Simulation summary

Within GGA-PBE, GeO6Si2 in #5 (-0.75% (001) biaxial strain) is found to have a volume of 13 Å^3/atom.